DFT results

Compound	Symmetry	Case	experiment	Functional	Remark	Result
CuBSeS	Cc	-	-	r2SCAN meta-GGA	-	V/N 15 A^3/atom
Ti$_{4}$MnIn$_{2}$Ga	Pmmm	(100) facet	-	r2SCAN meta-GGA	-	surface formation energy 1.5 J/m2
Fe$_{2}$Ru$_{3}$Al	Cmmm	-	-	r2SCAN meta-GGA	-	E$_{form}$ -0.2 eV atom⁻¹
zinc-blende boron phosphide	-	-	cohesive energy = 984 kJ/mol (heats of formation)	diffusion Monte Carlo on cohesion (with LDA's fixed nodes)	-	diffusion Monte Carlo cohesive energy 5.17 eV atom⁻¹
La$_{2}$Pd$_{17}$	R$\bar{3}$m	(01$\bar{1}$2) facet	-	r2SCAN meta-GGA	-	work function φ 4.6 eV
ReFeNi2	Pmma	-	-	r2SCAN meta-GGA	-	V/N 12 A^3/atom
ZnHf$_{2}$O$_{5}$	Pca2$_{1}$	-	-	r2SCAN meta-GGA	-	magnetization M 0.0 μ_B/atom
pseudolyonsite (copper(II) orthovanadate)	-	-	-	r²SCAN+DMFT at 600 K	-	DMFT magnetic-ion character of the band-edge states (lesser of the two edge values, 0 if there is no gap or a broad band defines it) 39 %
Ni$_{2}$CuC$_{2}$	P$\bar{3}$m1	-	-	r2SCAN meta-GGA	the magnetic order is undecided	maximum local moment m$_{max}$ 0.79 μ_B; μ$_{0M}$ 0.00 T; modulus of the electron spin polarization P(E$_{F}$) 0.00 %; magnetic energy difference ΔE = E$_{other}$ − E$_{FM}$ (lowest-energy other order) -1 meV per magnetic atom
Co$_{2}$Sc$_{2}$Se$_{5}$	Cmc2$_{1}$	-	-	r²SCAN+rVV10	-	maximum local moment m$_{max}$ 2.39 μ_B; μ$_{0M}$ 0.00 T; magnetic energy difference ΔE = E$_{other}$ − E$_{FM}$ (lowest-energy other order) -83 meV per magnetic atom
CrWN$_{2}$	R$\bar{3}$m	-	-	r2SCAN meta-GGA	-	V/N 10 A^3/atom
Lu$_{2}$CuMnO$_{5}$	P$\bar{6}$m2	-	-	r²SCAN+U	-	shear modulus 39 GPa; E 107 GPa
KMgSb	P4/nmm	-	-	r2SCAN meta-GGA	-	optical dielectric constant calculated with r2SCAN 6.54
MgRu$_{6}$Si$_{5}$	Immm	-	-	r2SCAN meta-GGA	-	V/N 13 A^3/atom
PbCuO2	Imma	-	-	HSE06 hybrid DFT	-	average altermagnetic spin splitting (HSE06) 0.053 eV
Y$_{2}$Cu$_{2}$MgS$_{5}$	Cmcm	-	-	r²SCAN+rVV10	-	V/N 20 A^3/atom